Crystal	Space group	Case	Functional	Remark	Result
KLi5H4At2	C222	-	DSH	-	theoretical E_gap 5.04 eV
LiZrRhSn	F-43m, no. 216	-	LDA	-	Voigt–Reuss–Hill shear modulus 75.55 GPa; Hill Young's modulus E_H 193.5 GPa; elastic stiffness coefficient c11 215.0 GPa; elastic stiffness coefficient c12 112.8 GPa; elastic stiffness coefficient c44 98.20 GPa
Cs2RbGaF6	C2/m, no. 12	-	HSE06	doubtful: it includes the strain energy of another functional's geometry	formation energy referenced to the P-1 phases of Rb3GaF6 and Cs3GaF6 -20.65 meV atom⁻¹
In2Al3Sb5	R3m, no. 160	-	PET-OMat-S (machine-learned potential)	-	mean atomic volume 32.6 Å³/atom
Li3Lu3Zn2Ag	P-62m, no. 189	-	vdW-DF-cx	doubtful: it includes the strain energy of another functional's geometry	formation energy referenced to the P-62m phases of LiLuZn and LiLuAg -3.563 meV atom⁻¹
CsLiMnTe2	I-4m2, no. 119	+0.8% (001) biaxial strain	MS-B86bl	not the ground state	net magnetization 1.00 Bohr magnetons per atom
La4Pd2Zn2BC	I4/mmm, no. 139	uniaxially strained by +2.4% along [100]	HSE06	-	density of states within about 0.2 eV of the Fermi energy 0.472 states/eV per atom; ΔE vs. the undeformed cell 2.038 meV atom⁻¹; applied uniaxial stress (σ > 0 for tension) 1.196 GPa
Mn5S2Te3	R3m	-	HSE06	not the ground state	net magnetization 2.50 Bohr magnetons per atom